* unsaturated bond on a Ge atom bonded to three other Ge atoms, close to the interface of GeO$_2$ on Ge(001), 1.5 Å into the Ge from interface 2, total charge 0, reaction: Ge• + NH3 → Ge-NH2 + H: LC-ωPBE (remark: one path at one site in one model; the bonds that change differ from those named; the released atom ends up bonded, not free; not checked against measurements) energy of the reaction-path starting point relative to the neutral dangling bond and NH$_3$ at infinite separation 0.25 eV, energy at the top of the minimum-energy path relative to the unreacted neutral dangling bond and isolated NH$_3$ 1.13 eV